Simulation summary

| crystal | system | method | remark | isotropic ⁶⁷Zn hyperfine coupling a [MHz] | axial ⁶⁷Zn hyperfine coupling b (A∥ = a + 2b) [MHz] |
|---|---|---|---|---|---|
| zinc(II) oxide | In(Zn)–N(O), charge +1, spin 1/2, about C1 symmetry, nucleus: Zn with 3 O at 1.96 to 1.99 Å and 1 N at 1.98 Å, 1.98 Å from the atom with the most spin | PBEsol on HSE06 geometries | the isotropic part lacks core polarization | -12.1 | -3.13 |